First-principles data

Task: estimate the r²SCAN result for GaInBa2O5 (Imma, #74).
Answer: 11 component of the elastic stiffness tensor in Voigt notation 208 GPa, 12 component of the elastic stiffness tensor in Voigt notation 59.5 GPa, 13 component of the elastic stiffness tensor in Voigt notation 70.9 GPa, 22 component of the elastic stiffness tensor in Voigt notation 158 GPa, 23 component of the elastic stiffness tensor in Voigt notation 87.2 GPa and 33 component of the elastic stiffness tensor in Voigt notation 204 GPa

Q: What does r²SCAN give for IrLa3C4 (C2/m, #12)?
A: The 46 component of the elastic stiffness tensor in Voigt notation is 10.6 GPa.

Q: What does r²SCAN give for Zn9Mg2La3 (Immm, #71)?
A: The 44 component of the elastic stiffness tensor in Voigt notation is 35.7 GPa, the 55 component of the elastic stiffness tensor in Voigt notation is 20.1 GPa and the 66 component of the elastic stiffness tensor in Voigt notation is 38.4 GPa.

Q: What does r²SCAN give for V4CSe5 (C2/m, #12)?
A: The 11 component of the elastic stiffness tensor in Voigt notation is 30.0 GPa, the 12 component of the elastic stiffness tensor in Voigt notation is 9.9 GPa, the 13 component of the elastic stiffness tensor in Voigt notation is 11.7 GPa, the 22 component of the elastic stiffness tensor in Voigt notation is 145 GPa, the 23 component of the elastic stiffness tensor in Voigt notation is 36.7 GPa and the 33 component of the elastic stiffness tensor in Voigt notation is 123 GPa.

Task: estimate the r2SCAN+U result for NiSe3O9 (Cc, #9).
Answer: 46 component of the elastic stiffness tensor in Voigt notation -2.2 GPa

Task: estimate the r2SCAN+U result for NiF2 (Pbcn).
Answer: 44 component of the elastic stiffness tensor in Voigt notation 45.5 GPa, 55 component of the elastic stiffness tensor in Voigt notation 56.0 GPa and 66 component of the elastic stiffness tensor in Voigt notation 71.7 GPa

Q: What does r2SCAN+rVV10 give for Sr2GaSiP (P21/m)?
A: The 46 component of the elastic stiffness tensor in Voigt notation is -2.2 GPa.

Task: estimate the r²SCAN result for KAsClF3 (P-1, #2).
Answer: 45 component of the elastic stiffness tensor in Voigt notation -1.1 GPa, 46 component of the elastic stiffness tensor in Voigt notation -2.4 GPa and 56 component of the elastic stiffness tensor in Voigt notation -0.5 GPa